Simulation summary

KCuTe₂ in I4/mmm
functional: r²SCAN+rVV10
smallest principal value of ħω_p: 0.30 eV
planar-surface α_s: 43 %
−Re(ε)/Im(ε) at a wavelength of 633 nm: 1.33
R(633 nm): 61 %